DFT results

At the HSE06 (partly with r²SCAN force constants) + T-matrix and Boltzmann transport level, the Cu_C defect in 3C-carborundum (F-43m, No. 216) (q = +3, Cu relaxed off-site to a vacancy–interstitial-like geometry, no electron–phonon scattering, defect density 1e20 cm⁻³) (remark: the same calculation in r2SCAN missed its lab check on dopants that give free carriers; the defect's scattering is probably a little low; may not be converged in the phonon mesh; from a small supercell, whose images affect the defect strongly) shows a reduction of the lattice thermal conductivity at 300 K of 67 % and an added thermal resistivity at 300 K of 3.8 m K/kW. At the PBEsol (partly with r²SCAN force constants) + T-matrix and Boltzmann transport level, the Mn_Si defect in zinc blende GeSi (ordered supercell, q = 0, 3 unpaired spins, defect density 1e20 cm⁻³) (remark: the same calculation in r2SCAN missed its lab check; leaves out scattering by the defect's spin or reorientation; rough, as its electronic state depends on the k-points; the real, disordered material conducts heat much less well) shows a reduction of the lattice thermal conductivity at 300 K of 76 % and an added thermal resistivity at 300 K of 30 m K/kW. According to PBEsol (partly with r²SCAN force constants) + T-matrix and Boltzmann transport, the C_Ga defect in GaAs (gallium monoarsenide) (charge state -1, free-carrier scattering neglected, defect concentration 1 × 10²⁰ cm⁻³) (remark: the same calculation in r2SCAN missed its lab check on dopants that give free carriers; the defect's scattering is probably a little low; from a small supercell, whose images affect the defect strongly; the force constants are rough) has a reduction of the lattice thermal conductivity at 300 K of 36 % and an added thermal resistivity at 300 K of 16 m K/kW. At the r²SCAN + T-matrix and Boltzmann transport level, the As_In defect in ZnInGaO4 (IGZO) (R3m, No. 160) (modeled as ordered, 1 x 10^20 defects per cm^3 of charge +2, ignoring phonon scattering by free carriers, mean over all directions) (remark: this method missed its lab check on dopants that give free carriers; the defect's scattering is probably a little low; the real, disordered material conducts heat much less well; probably a little high, from the phonon mesh) shows a reduction of the lattice thermal conductivity at 300 K of 14 % and an added thermal resistivity at 300 K of 6.4 m K/kW. At the r²SCAN + T-matrix and Boltzmann transport level, the Be_In defect in bixbyite diindium trioxide (Ia-3, No. 206) (Be displaced from the C2 In site on relaxation, q = -1, without phonon-carrier scattering, 1×10²⁰ defects/cm³) (remark: this method missed its lab check on dopants that give free carriers; the defect's scattering is probably a little low) shows a reduction of the lattice thermal conductivity at 300 K of 16 % and an added thermal resistivity at 300 K of 14 m K/kW. At the HSE06 (partly with r²SCAN force constants) + T-matrix and Boltzmann transport level, the B_i defect in AlN (aluminium nitride) (+3 charge state, 1 × 10²⁰ defects per cm³, excluding scattering by free carriers, isotropic average) (remark: the same calculation in r2SCAN missed its lab check on dopants that give free carriers; the defect's scattering is probably a little low; from a small supercell, whose images affect the defect strongly) shows a reduction of the lattice thermal conductivity at 300 K of 61 % and an added thermal resistivity at 300 K of 4.7 m K/kW. According to HSE06 (partly with r²SCAN force constants) + T-matrix and Boltzmann transport, Hf on Ga's site in zinc-blende GaP (F-43m) (charge +1, no free-carrier scattering, 1e20 defects/cm³) (remark: the same calculation in r2SCAN missed its lab check on dopants that give free carriers; the defect's scattering is probably a little low; from a small supercell, whose images affect the defect strongly) has a reduction of the lattice thermal conductivity at 300 K of 72 % and an added thermal resistivity at 300 K of 22 m K/kW. According to r²SCAN + T-matrix and Boltzmann transport, Ga on Si's site in β-Si3N4 (P63/m) (charge -1, no free-carrier scattering, 1e20 defects/cm³, averaged over directions) (remark: this method missed its lab check on dopants that give free carriers; the defect's scattering is probably a little low; this method makes the pure crystal's conductivity far too high; a defect's relative effect may be much too large) has a reduction of the lattice thermal conductivity at 300 K of 54 %. At the r²SCAN + T-matrix and Boltzmann transport level, the Fe_Ga defect in beta-gallium sesquioxide (C2/m, No. 12) (Ga(oct) site, charge state 0, spin S = 5/2, [defect] = 1 × 10²⁰ cm⁻³, directional average) (remark: this method missed its lab check; leaves out scattering by the defect's spin or reorientation; the change in the bonds probably reaches beyond the atoms calculated; probably a little high, from the phonon mesh) shows a reduction of the lattice thermal conductivity at 300 K of 0.61 % and an added thermal resistivity at 300 K of 0.33 m K/kW. According to PBEsol (partly with r²SCAN force constants) + T-matrix and Boltzmann transport, the Co_Ga defect in GaN (gallium mononitride) (charge state -1, 3 unpaired electrons, free-carrier scattering neglected, defect concentration 1 × 10²⁰ cm⁻³, directionally averaged) (remark: the same calculation in r2SCAN missed its lab check on dopants that give free carriers; the defect's scattering is probably a little low; leaves out scattering by the defect's spin or reorientation) has a reduction of the lattice thermal conductivity at 300 K of 24 % and an added thermal resistivity at 300 K of 1.4 m K/kW. At the r²SCAN + T-matrix and Boltzmann transport level, the O_As defect in InAs (indium monoarsenide) (charge state +1, free-carrier scattering neglected, defect concentration 1 × 10²⁰ cm⁻³) (remark: this method missed its lab check on dopants that give free carriers; the defect's scattering is probably a little low; the host's gap nearly or wholly closes in this functional; rough, as an atom is too loosely held to be harmonic) shows a reduction of the lattice thermal conductivity at 300 K of 67 % and an added thermal resistivity at 300 K of 82 m K/kW. According to PBEsol (partly with r²SCAN force constants) + T-matrix and Boltzmann transport, S on N's site in BN (F-43m) (charge +1, no free-carrier scattering, 1e20 defects/cm³) (remark: the same calculation in r2SCAN missed its lab check on dopants that give free carriers; the defect's scattering is probably a little low) has a reduction of the lattice thermal conductivity at 300 K of 38 % and an added thermal resistivity at 300 K of 0.72 m K/kW. According to HSE06 (partly with r²SCAN force constants) + T-matrix and Boltzmann transport, the I_Si defect in Si (elemental silicon) (charge state +1, free-carrier scattering neglected, defect concentration 1 × 10²⁰ cm⁻³) (remark: the same calculation in r2SCAN missed its lab check on dopants that give free carriers; rough, as its electronic state depends on the k-points) has a reduction of the lattice thermal conductivity at 300 K of 67 % and an added thermal resistivity at 300 K of 12 m K/kW. According to PBEsol (partly with r²SCAN force constants) + T-matrix and Boltzmann transport, Nb on C's site in C (Fd-3m) (charge -1, 2 unpaired electrons, no free-carrier scattering, 1e20 defects/cm³) (remark: the same calculation in r2SCAN missed its lab check on dopants that give free carriers; leaves out scattering by the defect's spin or reorientation; from a small supercell, whose images affect the defect strongly) has a reduction of the lattice thermal conductivity at 300 K of 80 % and an added thermal resistivity at 300 K of 1.7 m K/kW. According to HSE06 (partly with r²SCAN force constants) + T-matrix and Boltzmann transport, a vacancy on O's site in α-aluminum(III) oxide (direction-averaged, at a neutral defect density of 1e20 cm^-3) (remark: the same calculation in r2SCAN missed its lab check; a lower structure may have been missed; this charge state may not be the stable one) has a reduction of the lattice thermal conductivity at 300 K of 10 % and an added thermal resistivity at 300 K of 3.0 m K/kW. According to HSE06 (partly with r²SCAN force constants) + T-matrix and Boltzmann transport, the Bi_P defect in InP (indium monophosphide) (neutral defects at 1e20 cm⁻³) (remark: the same calculation in r2SCAN missed its lab check) has a reduction of the lattice thermal conductivity at 300 K of 66 % and an added thermal resistivity at 300 K of 28 m K/kW. At the HSE06 (partly with r²SCAN force constants) + T-matrix and Boltzmann transport level, the As_i defect in MgO (magnesium monoxide) (charge state +3, free-carrier scattering neglected, defect concentration 1 × 10²⁰ cm⁻³) (remark: the same calculation in r2SCAN missed its lab check on dopants that give free carriers; the defect's scattering is probably a little low) shows a reduction of the lattice thermal conductivity at 300 K of 47 % and an added thermal resistivity at 300 K of 16 m K/kW. According to PBEsol (partly with r²SCAN force constants) + T-matrix and Boltzmann transport, a vacancy on Sn's site in rutile SnO2 (P42/mnm) (charge -4, no free-carrier scattering, 1e20 defects/cm³, averaged over directions) (remark: the same calculation in r2SCAN missed its lab check on dopants that give free carriers; the defect's scattering is probably a little low; the change in the bonds probably reaches beyond the atoms calculated; a lower structure may have been missed; this charge state may not be the stable one) has a reduction of the lattice thermal conductivity at 300 K of 48 % and an added thermal resistivity at 300 K of 24 m K/kW. According to PBEsol (partly with r²SCAN force constants) + T-matrix and Boltzmann transport, the Zn_i defect in cubic boron monoarsenide (charge state +2, free-carrier scattering neglected, defect concentration 1 × 10²⁰ cm⁻³) (remark: the same calculation in r2SCAN missed its lab check on dopants that give free carriers) has a reduction of the lattice thermal conductivity at 300 K of 90 % and an added thermal resistivity at 300 K of 6.9 m K/kW.